Calculations on Pt3Ni7 (space group C2/m) with DFT (PBEsol) yield a formation energy per atom of -0.1 eV/atom. When Pt0.3Ni0.7 (alloy, Fm-3m) is measured, the formation enthalpy is -7.811 kJ/mol (298 K, solid solution, from solid Pt and Ni).
Calculations on Cd4HgO5 (space group C2/m) with hybrid DFT (HSE06) (remark: doubtful: it includes the strain energy of another functional's geometry) yield a formation energy per atom of -0.8 eV/atom.
With BEEF-vdW, we obtain for La6As2SbP3 (space group C2/m) (remark: doubtful: it includes the strain energy of another functional's geometry) a formation energy per atom of -1.5 eV/atom.
Calculations on Cu2SrAs2 (space group P4/nmm) with optPBE-vdW (remark: doubtful: it includes the strain energy of another functional's geometry) yield a formation energy per atom of -0.5 eV/atom.
With OFR2, we obtain for Au2N4TeSe (space group P1) (remark: doubtful: it includes the strain energy of another functional's geometry) a formation energy per atom of 0.0 eV/atom.
With r²SCAN+SOC, we obtain for GaAu2BaGe (space group P4/nmm) a formation energy per atom of -0.6 eV/atom.
With r²SCAN+SOC, we obtain for AgPt (space group R-3m) (remark: doubtful: it includes the strain energy of another functional's geometry) a formation energy per atom of 0.0 eV/atom.
With PET-OMat-S (machine-learned potential), we obtain for Ni7Fe5 (space group Cmmm) a formation energy per atom of 0.0 eV/atom.
Calculations on Y2AgSe (space group Cmcm) with DFT (r2SCAN) yield a formation energy per atom of -1.2 eV/atom.
Calculations on Ag3Au2 (space group Immm) with MS-B86bl (remark: doubtful: it includes the strain energy of another functional's geometry) yield a formation energy per atom of -0.1 eV/atom.
Calculations on Nb2Ta3Te4 (space group Cm) with MS1 (remark: doubtful: it includes the strain energy of another functional's geometry) yield a formation energy per atom of -0.3 eV/atom.
Calculations on Cu2Pt3 (space group P4/m) with DFT (r2SCAN) yield a formation energy per atom of -0.1 eV/atom.